| formula | symmetry | system | method | lowest phonon frequency at 21% shear strain (small-supercell wavevectors, translational modes excluded, negative if imaginary) [THz] |
|---|---|---|---|---|
| BN | P63mc, #186 | wurtzite-type, sheared along [-12-10] on (10-10) with the remaining stresses relaxed to zero | r2SCAN | 9.81 |